First-principles data

With r²SCAN, we obtain for V2CoPt6 in Fmmm a largest magnetic moment from the spin density integrated over an atomic sphere of 1.98 μB. Calculations on K3Po2S in P-62m, #189 with r2SCAN+rVV10 yield a bare Drude plasma energy of 3.57 eV, a minimum unscreened ħω_p over polarizations of 0.41 eV, a lowest volume plasmon energy E_p of 2.95 eV, an interband threshold energy E_ib of 3.18 eV, a transparency bandwidth above the plasmon resonance of 0.23 eV and a percentage of solar radiation absorbed by an opaque slab of 65 %. Calculations on CsRb2UCl6 in P21/c with r2SCAN+U shifted to the HSE06 gap yield a zero-frequency electronic refractive index of 1.62, a high-frequency dielectric constant ε_∞ of 2.64, a RI at 589 nm of 1.66, a Δn (long-wavelength limit) of 0.010, an optical anisotropy Δn (589 nm) of 0.012 and an Abbe value of 20. Calculations on Ca3Mg4Cu2 in C2/m, #12 with r²SCAN yield a calcium 3d density of states at the Fermi energy per eV per calcium atom of 0.75 and a copper 3d density of states at the Fermi energy per eV per copper atom of 0.050.